Calculations on Ti6FeSi2 (P-62m) with DFT (r2SCAN) yield an electric field gradient V_zz at Fe of 8.95 ×10²¹ V/m², an asymmetry parameter of the electric field gradient at Fe of 0.00, an electric field gradient V_zz at Si of 4.87 ×10²¹ V/m² and an asymmetry parameter of the electric field gradient at Si of 0.01. With DFT (r2SCAN), we obtain for Pd5Cu4Ag (P4/mmm) a reflectivity for light of wavelength 450 nm of 55 %, a reflectivity for light of wavelength 550 nm of 60 %, a reflectivity for light of wavelength 633 nm of 62 % and a reflectivity for light of wavelength 650 nm of 63 %. With DFT (r2SCAN), we obtain for Cr4CP2 (P-62m) a magnetic moment of 0.00 μB per atom. Calculations on ammineite (Cu(NH3)2Cl2) with r²SCAN+rVV10 yield an effective mass of electrons along the crystallographic a axis of 4.3 m₀, an electron m* (∥ c) of 5.2 m₀ and an electron effective mass m_e* along the b direction of 7.0 m₀. Calculations on C17H9Cl2NO3Pb (P-1) with r²SCAN+rVV10 yield a closest H–C contact distance of 1.08 Å, a closest C–O contact distance of 1.24 Å, a closest N–C contact distance of 1.33 Å, a nearest-neighbour C–C distance of 1.36 Å, a closest N–Pb contact distance of 2.55 Å and a closest H–Cl contact distance of 2.70 Å. With DFT (r2SCAN), we obtain for Ba8PdZn2 (C2/m) a closest Ba–Pd contact distance of 3.35 Å and a closest Ba–Zn contact distance of 3.36 Å. With DFT (r2SCAN), we obtain for cubic perovskite CsHgF3 (Pm-3m) an average partial charge on cesium by Bader partitioning of 0.92 e, an average partial charge on mercury by Bader partitioning of 1.32 e and an average partial charge on fluorine by Bader partitioning of -0.75 e. With DFT (r2SCAN), we obtain for MgInGe (P-62m) an interband part of Im ε(ω) at a photon energy of 3 eV of 19 and an interband part of Im ε(ω) at a photon energy of 5 eV of 3.6. With r²SCAN+U, we obtain for LiTlUBr6 (P-31c) an effective density of states in the valence band at 300 K of 2.4e+19 cm^-3, a ΔE to next VB (same spin) of 0.00 eV and an energy distance to the opposite-spin VBM of 0.41 eV. With DFT (r2SCAN), we obtain for Sc2Pt2In (Immm) a modulus of rigidity (G) of 40.9 GPa, an E-modulus of 111 GPa, a transverse contraction ratio of 0.36, a calculated density of 10.2 g/cm³, a bulk modulus −V(∂P/∂V) of 125 GPa and an A_U of 1.5. Calculations on KBeVTe3 (P2_1/m) with r²SCAN+rVV10 yield a V local moment of 2.08 μB. Calculations on Cu6Zn2Al (C2/m) with DFT (r2SCAN) yield an unsigned quadrupole coupling constant (QCC) of Al of 1.63 MHz and a highest-frequency Al NQR line of 0.484 MHz. Calculations on NbRuCuSn (F-43m) with DFT (r2SCAN) yield a conduction-band density-of-states effective mass of 0.87 m₀, a conduction band effective density of states N_c at 300 K of 2e+19 cm^-3, an energy difference between the first and second conduction bands of 0.36 eV, an effective mass of holes of 0.87 m₀, a density of states effective mass of holes of 3.4 m₀ and an effective density of states in the valence band at 300 K of 1.6e+20 cm^-3. Calculations on Cs2MgS2 (Ibam) with r²SCAN+rVV10 yield a mean Cs Bader volume of 38.8 Å3, a mean Mg Bader volume of 6.1 Å3 and a mean S Bader volume of 40.0 Å3. Calculations on Y2MnIr3Ge4 (P-4m2) with DFT (r2SCAN) yield an Y 4d orbital occupancy per atom of 2.0, a DOS-weighted average of E − E_F over occupied Y 4d states of -2.68 eV, a Mn 3d orbital occupancy per atom of 5.6, a DOS-weighted average of E − E_F over occupied Mn 3d states of -3.00 eV, an Ir 5d orbital occupancy per atom of 8.1 and a DOS-weighted average of E − E_F over occupied Ir 5d states of -3.11 eV. Calculations on Zr2CAs (P6_3/mmc) with DFT (r2SCAN) yield a reflectivity for light of wavelength 450 nm of 41 %, a reflectivity for light of wavelength 550 nm of 39 %, a reflectivity for light of wavelength 633 nm of 42 % and a reflectivity for light of wavelength 650 nm of 42 %.